First-principles data

PtSi2 (Fm-3m) | rMS-RPBEl | density of electronic states g(E) within roughly 0.2 eV on either side of the Fermi level 0.252 states/eV per atom
GeO5Sb2 (Cmc21) | WC (remark: doubtful: it includes the strain energy of another functional's geometry) | E_f -1.4 eV per atom